Computed values

NiAl2 (P-3m1) / DFT-LDA / N(E) within ~0.2 eV of EF 0.369 states/eV per atom / average Fermi velocity 6.450 10⁵ m/s
Li2PtC2 (P-3m1) / GGA-PBE (remark: doubtful) / N(E) within ~0.2 eV of EF 0.019 states/eV per atom
FePtPdNi (Pmmm) / PW91 / N(E) within ~0.2 eV of EF 0.796 states/eV per atom / average Fermi velocity 3.364 10⁵ m/s / spin polarization P close to the Fermi level -56.18 % / largest local magnetic moment (spin contribution) 3.219 μB
Ti2N (I41/amd), using the Mo2N cell parameters / GGA-PBE / N(E) within ~0.2 eV of EF 0.605 states/eV per atom
Mo2ReS5Se, 2D sheet, uniaxial strain of +2% parallel to the shortest primitive vector, no Poisson relaxation / GGA-PBE / N(E) within ~0.2 eV of EF 0.421 states/eV per atom / strain energy 2.946 meV per atom / uniaxial membrane stress (negative in compression) 1.658 N/m
Nb2TiN3 (I4/mmm) / revTPSS / N(E) within ~0.2 eV of EF 0.455 states/eV per atom
TiVCSi (R3m), using the ZrVCSi cell parameters / GGA-PBEsol / N(E) within ~0.2 eV of EF 0.935 states/eV per atom / average Fermi velocity 2.498 10⁵ m/s
ordered MnSe0.75Te0.25, 2D sheet, uniaxial ε = +0.75% along the shortest lattice translation / WC / N(E) within ~0.2 eV of EF 0.441 states/eV per atom / spin polarization P close to the Fermi level 43.74 % / largest local magnetic moment (spin contribution) 1.574 μB
Sr2NbSnO6 (C2/m) / r²SCAN+rVV10 / N(E) within ~0.2 eV of EF 0.170 states/eV per atom
ordered In0.75Ga0.25Te (Cmmm) / GGA-PBEsol / N(E) within ~0.2 eV of EF 0.426 states/eV per atom / VRH shear modulus G 18.79 GPa / isotropic Young's modulus in the Voigt–Reuss–Hill (VRH) scheme 49.99 GPa / Hill-averaged Poisson ratio 0.330 / polycrystalline longitudinal sound velocity 3.290 km s⁻¹ / shear sound speed (polycrystalline) 1.658 km s⁻¹
ZnAl2CGe (P3m1) / rSCAN / N(E) within ~0.2 eV of EF 0.388 states/eV per atom
Ga3PSb2 (I4/mmm) / AM05 / N(E) within ~0.2 eV of EF 0.479 states/eV per atom